When the Au-Zn-Cu compound Au3Zn7Cu (Cm) is calculated with HSE06, the atomic volume is 15.0 Å^3/atom. When Li3PTe2Se2 (Pc) is calculated with r2SCAN, the harmonic average of the effective mass of holes over crystal directions is 0.933 m₀, the Voigt–Reuss–Hill shear modulus is 8.78 GPa, the aggregate Young's modulus Y (VRH) is 23.44 GPa, the Γ-point frequency of the computational cell's topmost phonon branch is 423.9 cm^-1, the mixing energy relative to Li3PSe4 and Li3PTe4 in the Pmn21 structure is 5.401 meV per atom and the VRH Poisson's ratio is 0.335. When the (001) surface of La4Ag2O (I4/mmm) (15.1 Å film) is calculated with r2SCAN, the near-Fermi-level density of states (DOS, window half-width ≈ 0.2 eV) is 0.834 states/eV per atom. When ordered HgS0.4Se0.6 (Cm) is calculated with HSE06, the computed band-gap energy is 0.00 eV. We ran r²SCAN+SOC on the (110) surface plane of Ir-Rh-Pt compound IrRh2Pt (P4/mmm) (film 3.8 angstroms in thickness) and found that its near-Fermi-level density of states (DOS, window half-width ≈ 0.2 eV) is 1.860 states/eV per atom. We ran r2SCAN on the (100) surface plane of BaCdBiF (barium cadmium bismuth fluoride) (P4/nmm) (film 4.6 angstroms in thickness) and found that its electron affinity (EA) is 2.79 eV. We ran PBEsol on the (110) surface plane of Y-Pd-Al compound Y5PdAl4 (P4/mmm) (film 10.0 angstroms in thickness) and found that its near-Fermi-level density of states (DOS, window half-width ≈ 0.2 eV) is 0.671 states/eV per atom. When the (100) surface plane of perovskite LuGaO3 (Pnma) (film 8.3 angstroms in thickness) is calculated with r²SCAN+D4, the surface energy per unit area is 1.73 J/m2. We ran LDA on a neutral Ir interstitial in Sr2IrCu3Ga4 (P-4m2) (30-atom cell) and found that its near-Fermi-level density of states (DOS, window half-width ≈ 0.4 eV) is 0.458 states/eV per atom. We ran HSE06 on a neutral molybdenum vacancy (V_Mo) (next to 1 S, 2 Se and 3 Te) in a sheet of ordered MoS0.5Se0.5Te (periodic cell with 36 atoms) and found that its separation of the outermost nuclei along the surface normal is 3.834 angstrom, its average outward displacement of the defect's nearest neighbors is -0.089 angstrom and its maximum host-atom displacement is 0.197 angstrom. We ran r2SCAN on the (110) surface plane of Hf-Ta-Rh compound Hf3TaRh2 (P4/mmm) (film 6.9 angstroms in thickness) and found that its mean nearest-neighbour (NN) spacing is 2.738 angstrom, its z_max − z_min of the slab's atomic positions is 4.790 angstrom and its min. internuclear distance is 2.611 angstrom. When ordered Hf1.5Ti1.5MoN4 (P2/m) is calculated with PET-OMat-S (machine-learned potential), the Debye temperature ΘD from the average sound velocity is 522.2 K. When the Ti-Cr-Ir compound Ti2CrIr (Fm-3m) is calculated with r²SCAN+rVV10, the near-Fermi-level density of states (DOS, window half-width ≈ 0.2 eV) is 0.653 states/eV per atom, the mean magnitude of the group velocity on the Fermi surface is 3.592 10⁵ m/s, the spin polarization P close to the Fermi level is -77.73 % and the max. atomic spin moment ms is 1.740 Bohr magnetons. We ran PET-MAD-S 1.6 (machine-learned potential) on Pb4Si4Ge3C5 (Imm2) (remark: doubtful: the cell and its end members may not have kept one structure) and found that its mixing energy relative to PbSiGe2 and PbSiC2 in the Amm2 structure is 46.51 meV per atom. When Pt substituting for Au in Rb2AuBi (Cmcm) (1 in 8) is calculated with r2SCAN, the total magnetic moment per cell is 1 Bohr magnetons and the max. atomic spin moment ms is 0.274 Bohr magnetons. When a neutral titanium vacancy (V_Ti) (7-fold site) in Ti5Te8 (titanium telluride) (C2/m) (periodic cell with 26 atoms) is calculated with TASK, the near-Fermi-level density of states (DOS, window half-width ≈ 0.4 eV) is 0.553 states/eV per atom. When the (110) surface plane of La-Pd-In compound LaPdIn4 (Cmcm) (film 8.8 angstroms in thickness) is calculated with HISS (remark: doubtful: it includes the strain energy of another functional's geometry), the surface energy per unit area is 1.01 J/m2. Experimentally, undoped CdP2 (phase not stated) has a band gap of 1.93 eV (approximate). We ran PBEsol+U on nickel on the phosphorus site (Ni_P) (site 2 of 2) in orthorhombic CdP2 (1 in every 16 substituted) (remark: doubtful) and found that its computed largest spacing between adjacent energy levels near the Fermi level is 0.500 eV. When HgZn2STe2 (Cm) is calculated with HSE06, the computed band-gap energy is 0.31 eV. We ran evGW@r²SCAN on phosphorus on the oxygen site (P_O) (site 4 of 8) in ordered Hf0.75Ti0.25O2 (Pm) (1 in every 32 substituted) (remark: doubtful) and found that its computed largest spacing between adjacent energy levels near the Fermi level is 1.615 eV. We ran LDA on the (100) surface plane of Zr-Ag-Al compound ZrAgAl (I4mm) (film 10.6 angstroms in thickness) and found that its near-Fermi-level density of states (DOS, window half-width ≈ 0.2 eV) is 0.776 states/eV per atom. We ran PBEsol on the (10-10) surface plane of Y6GaSb2 (yttrium gallium antimonide) (P-62m) (film 21.2 angstroms in thickness) and found that its work function Φ is 3.18 eV. We ran PBEsol on Y4SnTe4 (yttrium tin telluride) (C2/m) and found that its computed band-gap energy is 0.00 eV. We ran SOGGA on the (11-20) surface of Ni2Sn (P63/mmc) (8.5 Å film) (remark: doubtful: it includes the strain energy of another functional's geometry) and found that its surface energy per unit area is 1.56 J/m2. When tellurium on the magnesium site (Te_Mg) in lithium niobate-type MgTiO3 (1 in every 8 substituted) is calculated with HSE06 (remark: doubtful: it includes the strain energy of another functional's geometry), the substitutional energy is 8.80 eV. When neutral lithium at an interstitial site (Li_i) in palladinite (PdO) (supercell of 32 atoms, under oxygen-rich conditions) is calculated with SevenNet-l3i5 (machine-learned potential), the defect formation energy is -0.88 eV. When antimony on the germanium site (Sb_Ge) in IrGe2 (iridium germanide) (Fm-3m) (1 in every 16 substituted) is calculated with r2SCAN, the substitutional energy is 0.20 eV. When a neutral Sc-on-Ag antisite in Sc4Pt2PdAg (R-3m) (32-atom cell, from the pure elements) is calculated with BEEF-vdW (remark: doubtful: it includes the strain energy of another functional's geometry), the defect formation energy is 1.24 eV. When the (100) surface plane of La-Co-Bi compound La4CoBi2 (I4/mmm) (film 12.4 angstroms in thickness) is calculated with HISS (remark: doubtful: it includes the strain energy of another functional's geometry), the surface energy per unit area is 0.72 J/m2. When the Ti-Nb-Mo-Co compound Ti6NbMoCo4 (I4/mmm) is calculated with LDA, the near-Fermi-level density of states (DOS, window half-width ≈ 0.4 eV) is 1.067 states/eV per atom. When a neutral gold vacancy (V_Au) in Zr-Ni-Au-Al compound ZrNiAuAl (P-6m2) (periodic cell with 32 atoms) is calculated with r2SCAN, the average outward displacement of the defect's nearest neighbors is -0.070 angstrom and the maximum host-atom displacement is 0.193 angstrom. We ran PBEsol on a neutral cesium vacancy (V_Cs) (8-fold site) in Cs4SrSn3Se9 (cesium strontium tin selenide) (R3) (34-atom cell, chemical potentials of the pure elements) and found that its defect formation energy is 3.46 eV.